Computed values

formula, space group, system, method, remark, surface energy γ [J/m²]
ZrV₄₇N₂₄ (110), Cm, -, r2SCAN meta-GGA, -, 2.98
AlTi2O5, Cmcm, (110) surface, r2SCAN meta-GGA, -, 0.95
CoNiSi₂ (101), P2₁/m, NSP calculation, r2SCAN meta-GGA, -, 2.25
Cu₂AlBSe₄ (101), I4̄, -, r2SCAN+rVV10, -, 0.54
PuNiC2, Amm2, (211) surface, r2SCAN meta-GGA, -, 1.56
KClO4, Pnma, (210) surface, r2SCAN meta-GGA, -, 0.15
Hf₂CoIn (201̄), C2/m, NSP calculation, r2SCAN+rVV10, -, 1.84
GdAg₃Br₆ (110), C2, -, r2SCAN+rVV10, -, 0.24
ordered Ge₀.₇₅Si₀.₂₅ (101), P4̄m2, -, r2SCAN+rVV10, may be polar, 1.42
YZnAsO, P4/nmm, (001) surface, r2SCAN+rVV10, -, 1.05
NiGe(BO₃)₂ (011̄2), R3̄, -, r2SCAN+U, -, 1.17
YMgAl, P-62m, (21-31) surface, r2SCAN meta-GGA, -, 1.26
PrNiZn (101̄2), P6̄2m, NSP calculation, r2SCAN meta-GGA, -, 1.08
Zn3SeS2, P3m1, (11-20) surface, r2SCAN+rVV10, -, 0.61
LaGaTe2, Pmc21, (021) surface, r2SCAN+rVV10, -, 0.38
TaN (112̄2), P6̄2m, -, r2SCAN+rVV10, -, 3.08
KTaWO₆ (011), Ima2, -, r2SCAN meta-GGA, -, 0.66
LiNdGeO4, Pbcn, (001) surface, r2SCAN meta-GGA, -, 1.00
TiV₂C₂ (011), Immm, -, r2SCAN meta-GGA, -, 2.75
ThSi2-type YSi2, I41/amd, (105) surface, r2SCAN meta-GGA, -, 0.56
SrLu₂O₄ (001), Cmcm, -, r2SCAN meta-GGA, -, 1.25
YMgCu₄ (111), F4̄3m, -, r2SCAN meta-GGA, -, 1.46
Ba₃NiO₄ (0001), R3̄c, -, r2SCAN+rVV10, may be polar, 0.90
Zr₆O₂N (001), Pnnm, -, r2SCAN meta-GGA, -, 1.82
Cu₅Au₃ (110), Cmmm, -, RPBE, -, 0.91
Rh₂PtSn₄ (510), C2/m, -, r2SCAN meta-GGA, -, 1.05
Ba₃LaO₄ (011̄5), R3̄m, -, r2SCAN meta-GGA, -, 0.47
Sc₂GeN (101̄0), P6₃/mmc, -, r2SCAN+rVV10, -, 1.47
Hf, Fm-3m, (110) surface, r2SCAN meta-GGA, -, 1.90
Ba4P2O, Cmce, (010) surface, r2SCAN+rVV10, -, 0.56
ScO2, C2/m, (001) surface, r2SCAN meta-GGA, -, 1.19
ZnGa₁₀O₁₆ (112̄0), R3m, -, r2SCAN meta-GGA, -, 1.41